{"compound": "MoSTe", "space_group": "Cm", "system": "bismuth-on-molybdenum substitution (next to 1 S and 5 Te), Bi doping level: 25%", "method": "rev-vdW-DF2", "theoretical gap between filled and empty levels [eV]": 0.000}
{"compound": "TiGe3O8", "space_group": "C2/m", "system": "N substituting for O (site 2 of 3), 12.5% N", "method": "r²SCAN", "theoretical gap between filled and empty levels [eV]": 1.578}
{"compound": "CsRbGe2Br6", "space_group": "Pm", "system": "neutral germanium vacancy defect (site 2 of 2), periodic cell with 30 atoms", "method": "r²SCAN0", "theoretical gap between filled and empty levels [eV]": 2.876}
{"compound": "Hf3Si3P8", "space_group": "C2", "system": "neutral phosphorus vacancy defect (site 4 of 4), periodic cell with 28 atoms", "method": "rev-vdW-DF2", "theoretical gap between filled and empty levels [eV]": 0.000}
{"compound": "InGaSb2", "space_group": "P3m1", "system": "zinc-on-gallium substitution, substituted fraction x = 1/9", "method": "PBE", "theoretical gap between filled and empty levels [eV]": 0.000}
{"compound": "YSc2N3", "space_group": "P2/m", "system": "germanium-on-nitrogen substitution (site 1 of 4), Ge doping level: 16.7%", "method": "PBEsol", "theoretical gap between filled and empty levels [eV]": 0.000}
{"compound": "BiSb7", "space_group": "R3m", "method": "HSE03", "theoretical gap between filled and empty levels [eV]": 0.021}
{"compound": "PbSnSe2", "space_group": "R-3m", "system": "antimony-on-tin substitution, substituted fraction x = 1/7", "method": "BLYP", "theoretical gap between filled and empty levels [eV]": 0.000}
{"compound": "WMoS2Se2", "space_group": "P3m1", "system": "bismuth-on-tungsten substitution, substituted fraction x = 1/4", "method": "PBE+D3(BJ)", "theoretical gap between filled and empty levels [eV]": 0.000}
{"compound": "kesterite-type CZTS", "system": "chlorine-on-sulfur substitution, Cl doping level: 6.25%", "method": "PBEsol+U", "theoretical gap between filled and empty levels [eV]": 0.000}
{"compound": "MoSSe", "space_group": "P-6m2", "system": "neutral molybdenum vacancy defect (next to 6 S), periodic cell with 24 atoms", "method": "HSEsol", "remark": "doubtful: the moment doesn't fit the electron count, so bands are partly filled on this k-mesh", "theoretical gap between filled and empty levels [eV]": 0.000, "net spin moment of the cell [μB]": 1.5, "largest spin moment on one atom [μB]": 0.181}
{"compound": "Ge5Si3", "space_group": "Cm", "method": "BLYP", "theoretical gap between filled and empty levels [eV]": 0.023}
{"compound": "rhombohedral germanium telluride", "system": "aluminum-on-germanium substitution, substituted fraction x = 1/16", "method": "LDA", "theoretical gap between filled and empty levels [eV]": 0.000}
{"compound": "SiGe", "space_group": "P-6m2", "system": "P substituting for Ge, 12.5% P", "method": "WC", "theoretical gap between filled and empty levels [eV]": 0.000}
{"compound": "AgI", "space_group": "Fm-3m", "method": "LDA", "theoretical gap between filled and empty levels [eV]": 0.165}
{"compound": "Ga2Al3As4Sb", "space_group": "Cm", "system": "neutral arsenic vacancy defect (site 1 of 4), periodic cell with 30 atoms", "method": "r²SCAN", "theoretical gap between filled and empty levels [eV]": 0.000}
{"compound": "ZrTiS3Se", "space_group": "P3m1", "system": "chlorine-on-selenium substitution, substituted fraction x = 1/4", "method": "HSE06", "theoretical gap between filled and empty levels [eV]": 0.000}
{"compound": "WMoO6", "space_group": "P4cc", "system": "tantalum-on-molybdenum substitution, substituted fraction x = 1/4", "method": "PBE+U", "theoretical gap between filled and empty levels [eV]": 0.000}
{"compound": "In4Ga3AlN8", "space_group": "Cm", "system": "neutral nitrogen vacancy defect (site 2 of 8), periodic cell with 32 atoms", "method": "HSE06", "remark": "doubtful: the step to a band edge, which was taken from another method's bands, may not hold here", "theoretical gap between filled and empty levels [eV]": 0.000}
{"compound": "Ge3Si", "space_group": "P3m1", "system": "arsenic-on-silicon substitution (site 1 of 2), substituted fraction x = 1/8", "method": "LDA", "theoretical gap between filled and empty levels [eV]": 0.000}
{"compound": "4H-Ge", "space_group": "P63/mmc", "system": "Ga substituting for Ge (site 2 of 2), 12.5% Ga", "method": "PBEsol", "theoretical gap between filled and empty levels [eV]": 0.000}
{"compound": "NaScO2", "space_group": "I41/amd", "system": "zirconium-on-scandium substitution, substituted fraction x = 1/8", "method": "B3LYP", "theoretical gap between filled and empty levels [eV]": 0.000}
{"compound": "Mg6S2Se3Te", "space_group": "P3m1", "system": "Cl substituting for Se (site 1 of 3), 1 in 12", "method": "r²SCAN0", "theoretical gap between filled and empty levels [eV]": 0.000}
{"compound": "HfSiS", "space_group": "P4/nmm", "system": "Pb substituting for Hf, under -1% of biaxial strain in the (001) plane, 1 in 8", "method": "LDA", "theoretical gap between filled and empty levels [eV]": 0.000}